BiSSb<sub>3</sub>Te<sub>5</sub> [Pm] / r2SCAN+D3(BJ) / shortest distance from Bi to its first shell of neighbours 2.945 Å / longest distance from Bi to its first shell of neighbours 3.140 Å
BiS<sub>6</sub>Sb<sub>3</sub> [Cm] / rVV10 / shortest distance from Bi to its first shell of neighbours 2.814 Å / longest distance from Bi to its first shell of neighbours 2.935 Å